With GGA-PBEsol, we obtain for a (010)-oriented surface of Al₆CuNi₅ [Cmmm] (12.2 Å film) a calculated electronic band gap of 0.00 eV.